{"compound": "LaAgOSe", "space_group": "P4/nmm, no. 129", "system": "(100) face, 10.2 Å film", "method": "r²SCAN", "γ_surf [J/m2]": 0.90}
{"compound": "CsAlTe₂", "space_group": "I4/mcm, no. 140", "system": "(100) face, 13.4 Å film", "method": "HSE06", "γ_surf [J/m2]": 0.15}
{"compound": "ZnReF₆", "space_group": "R-3, no. 148", "system": "(11-20) face, 12.9 Å film", "method": "GAM", "remark": "doubtful: it includes the strain energy of another functional's geometry", "γ_surf [J/m2]": 0.71}
{"compound": "Ta2NbRu", "space_group": "Fm-3m", "system": "(110) surface, 13.5 Å film", "method": "HISS+SOC", "remark": "doubtful: it includes the strain energy of another functional's geometry", "γ_surf [J/m2]": 2.87}
{"compound": "LaCuZnGa₂", "space_group": "I-4m2, no. 119", "system": "(100) face, 4.3 Å film", "method": "PBEsol", "γ_surf [J/m2]": 1.34}
{"compound": "YSc₂Hf₃N₆", "space_group": "C2/m, no. 12", "system": "(010) face, 9.6 Å film", "method": "r2SCAN+D3(BJ)+SOC", "remark": "doubtful: it includes the strain energy of another functional's geometry", "γ_surf [J/m2]": 3.53}
{"compound": "ordered Ta₀.₅Nb₀.₅W", "space_group": "Fm-3m, no. 225", "system": "(110) face, 11.3 Å film", "method": "r²SCAN", "γ_surf [J/m2]": 2.99}
{"compound": "IrIn", "space_group": "C2/m", "system": "(100) surface, 6.5 Å film", "method": "HSE06", "remark": "doubtful: it includes the strain energy of another functional's geometry", "γ_surf [J/m2]": 1.09}